Al9NiCa (P63/mmc) was studied in r²SCAN, where its unscreened plasma energy of free electrons equals 4.73 eV, its least unscreened plasma energy over polarisations equals 4.57 eV, its lowest plasmon equals 15.15 eV, its plasmonic quality −ε1/ε2 at 633 nm equals 0.35, its sunlight absorbed by an opaque piece equals 29 % and its daylight through a 10 nm film equals 11 %.

Within r²SCAN, Mo4V5 (I4/mmm) is found to have a unscreened plasma energy of free electrons of 6.67 eV, a least unscreened plasma energy over polarisations of 6.36 eV, a lowest plasmon of 11.29 eV, a plasmonic quality −ε1/ε2 at 633 nm of 0.02, a sunlight absorbed by an opaque piece of 33 % and a daylight through a 10 nm film of 14 %.